When one impact of a neutral 50 eV Ar atom on rearranged form of amorphous Si3N4 with NH2 and NH (incident at 55° from the normal, on a line that passes 1.34 Å from H 2.4 Å below the top and 1.36 Å from N 3.0 Å below the top, slab at 0 K, depths below the host's highest atom, negative above it) is calculated with r²SCAN molecular dynamics (remark: one trajectory, not a mean; a learned potential made the glass), the projectile depth at 151 fs is -1.18 angstrom.

When one impact of a neutral 25 eV Ne atom on monolayer MoS2 (normal impact, aim point at in-plane distances of 1.44 and 1.89 Å from two outermost-layer S atoms, sample at 0 K, depths referenced to the topmost host atom, negative outward) is calculated with r²SCAN molecular dynamics (remark: one trajectory, not a mean), the projectile depth at 24.5 fs is 0.27 angstrom, the projectile depth at 31.2 fs is 0.87 angstrom, the projectile depth at 49.7 fs is 2.07 angstrom, the projectile depth at 95 fs is 3.35 angstrom, the projectile depth at 144.7 fs is 5.31 angstrom and the projectile depth at 169.7 fs is 6.61 angstrom.

When one impact of a neutral 5 eV Cl atom on amorphous SiO2 slab bearing 1.4 free OH groups per square nanometer (incident along the normal, aimed at a point 0.1 Å from the highest Si atom, on a line that passes 1.28 Å from O at the top and 1.96 Å from H 0.1 Å above the top, slab at 0 K, depths below the host's highest atom, negative above it) is calculated with r²SCAN molecular dynamics (remark: one trajectory, not a mean; a learned potential made the glass), the projectile depth at 118.3 fs is -1.13 angstrom, the projectile depth at 158.6 fs is -0.78 angstrom, the projectile depth at 239.6 fs is -1.54 angstrom, the projectile depth at 280.1 fs is -1.99 angstrom, the projectile depth at 320.6 fs is -2.43 angstrom and the projectile depth at 401.6 fs is -3.14 angstrom.

We ran r²SCAN molecular dynamics on one impact of a neutral 25 eV Ar atom on GaN(0001), with three Cl for every four top Ga atoms (incident along the normal, aimed at a point 0.1 Å from the highest Ga atom, on a line that passes 1.78 Å from Cl 1.8 Å above the top and 1.85 Å from Cl 1.8 Å above the top, slab at 0 K, depths below the host's highest atom, negative above it) (remark: one trajectory, not a mean) and found that its projectile depth at 41.8 fs is -1.43 angstrom, its projectile depth at 46.4 fs is -1.35 angstrom, its projectile depth at 138.4 fs is -2.20 angstrom, its projectile depth at 220.3 fs is -3.46 angstrom, its projectile depth at 270.8 fs is -4.34 angstrom and its projectile depth at 338.2 fs is -5.65 angstrom.

We ran r²SCAN molecular dynamics on one impact of a neutral 50 eV Ar atom on bare TiN(100) surface (0° incidence (along the surface normal), flight line 0.63 Å from N at the top and 1.49 Å from Ti 0.2 Å beneath the top, slab temperature 0 K, depth = distance below the highest host atom, negative if above) (remark: one trajectory, not a mean) and found that its projectile depth at 0.8 fs is -3.82 angstrom, its projectile depth at 5 fs is -3.17 angstrom, its projectile depth at 9.2 fs is -2.52 angstrom, its projectile depth at 13.4 fs is -1.87 angstrom, its projectile depth at 17.9 fs is -1.23 angstrom and its projectile depth at 23.3 fs is -0.60 angstrom.

We ran r²SCAN molecular dynamics on one impact of a neutral 50 eV Ar atom on bare Al(100) slab (normal incidence, aimed 0.1 Å from the topmost Al atom, impact parameters 0.10 Å to top-layer Al and 1.90 Å to Al lying 2.1 Å below the top, slab temperature 0 K, depth measured from the topmost host atom (negative above it)) (remark: the slab is thin for this impact; one trajectory, not a mean) and found that its projectile depth at 31.5 fs is -0.65 angstrom, its projectile depth at 61 fs is -0.07 angstrom, its projectile depth at 146.3 fs is -0.04 angstrom, its projectile depth at 196.9 fs is -1.25 angstrom, its projectile depth at 215.8 fs is -1.87 angstrom and its projectile depth at 253.5 fs is -3.16 angstrom.